compound	space group	system	functional	calculated direct band gap [eV]
AlGaB₂N₄	No. 38	ε_[001] = -1%, uniaxial	HSE06@PBE	4.499
SnGeF₈	No. 12	ε_[010] = -1%, uniaxial	DFT (LDA)	3.563
RbLaAl₂As₂	No. 6	-	DFT-PBE	0.267
Mg₃Zn₄O₇	No. 44	-	DFT-PBEsol	1.577
ScGa₃C₃	No. 194	-	hybrid DFT (HSE06)	2.425
SnSi₅C₆	No. 156	-	HSE06@PBE	3.450
Rb₂Au₂I₅Cl	No. 8	ε_biax = -3% in the (100) plane, all other strains zero	HSE06@PBE	0.800
Pb₄S₂SeTe	No. 6	-	optB86b-vdW	0.500